First-principles data

Q: What does SCAN give for LuSH (space group P-6m2)?
A: The E_form is -1.69 eV per atom.

Task: estimate the GGA-PBEsol result for Sr2BiH2 (space group I4/mmm).
Answer: average DOS within approximately ±0.2 eV of the Fermi level 0.155 states/eV per atom

Task: estimate the GGA-PBEsol result for WRuCoCu (space group Pmmm).
Answer: polycrystalline shear wave velocity 2.987 km s⁻¹ and Debye characteristic temperature from elastic data 428.3 K

Task: estimate the mTASK result for Ba2SrZnS4 (space group Cmmm).
Answer: theoretical E_g^dir 3.016 eV